Cd4SSe2Te [P4/mmm], at 4.5 GPa by HSE06 hybrid DFT → calculated band-gap energy 0.0 eV
Li2CdSiSe3Te [Cm, #8] by HSE06 hybrid DFT → calculated band-gap energy 2.3 eV
C6H6N2O2 [Pna2_1, #33] by PBEsol+D3 → calculated band-gap energy 2.7 eV
Sc5Bi4S [I4/mmm] by DFT (PBEsol) → calculated band-gap energy 0.0 eV
SrFeRhAs2 [C2, #5] by DFT (PBEsol) (remark: doubtful: it relaxed to a cell whose proportions differ from the given one's by over 8%) → calculated band-gap energy 0.0 eV
ordered Ta0.5Nb0.5C [P-6m2, #187], at 5 GPa by HSE06 hybrid DFT → calculated band-gap energy 0.0 eV
LiAgSn2Te2F2 [P-4m2, #115] by r2SCAN meta-GGA → calculated band-gap energy 0.8 eV
HfSi5N8 [I-4, #82] by HSE06 hybrid DFT → calculated band-gap energy 4.8 eV